| Compound | Space group | Theory | Volume per atom [A^3/atom] |
|---|---|---|---|
| 2H-SiGe | - | PET-OMAD-S (machine-learned potential) | 21.2 |
| LaMnF₆ | P4₂/mcm, #132 | PBE+U | 13.9 |